Compound	Symmetry	System	Functional	Calculated smallest direct gap [eV]	experimental value
PbCd3Se3Te	Pmm2, orthorhombic	-	r2SCAN+rVV10	1.948	-
Na2CdSnTe4	I-4, tetragonal	-	HSE06	1.923	-
chalcopyrite magnesium silicon phosphide	I-42d, tetragonal	-2% uniaxial strain along [110]	AM05	1.321	unstrained MgSiP2 (chalcopyrite, I-42d): band gap = 2.03 eV
gallium monoxide (GaO)	Immm, orthorhombic	+3% biaxial strain in the (001) plane	PBEsol+SOC	1.425	-